DFT-PBE run on Mo-Al compound MoAl2 (Fm-3m) finished: near-Fermi-level density of states (DOS, window half-width ≈ 0.2 eV) = 0.941 states/eV per atom, mean Fermi velocity ⟨vF⟩ = 3.945 10⁵ m/s, degree of spin polarisation around EF = -18.24 %, largest atomic spin magnetic moment = 0.904 μB
DFT-PBEsol run on CuAlNBr (R3m), on the lattice of CuAlNCl finished: near-Fermi-level density of states (DOS, window half-width ≈ 0.2 eV) = 0.392 states/eV per atom, mean Fermi velocity ⟨vF⟩ = 3.719 10⁵ m/s
MS2 run on gallium carbide Ga4C (P-43m) finished: near-Fermi-level density of states (DOS, window half-width ≈ 0.2 eV) = 0.316 states/eV per atom
DFT-PBE run on Fe-Pt compound Fe5Pt3 (Im-3m), on the lattice of Fe5Co3 finished: near-Fermi-level density of states (DOS, window half-width ≈ 0.2 eV) = 1.270 states/eV per atom, degree of spin polarisation around EF = -65.09 %, largest atomic spin magnetic moment = 2.635 μB